PBEsol on HSE06 geometries gives a Mn(Ga) center in GaN (charge -1, spin 5/2, about C3v symmetry, nucleus: Ga with 4 N at 1.95 Å, 5.18 Å from the atom with the most spin) (remark: the isotropic part lacks core polarization) an isotropic ⁶⁹Ga hyperfine coupling a of 3.84 MHz and an axial ⁶⁹Ga hyperfine coupling b (A∥ = a + 2b) of 0.27 MHz.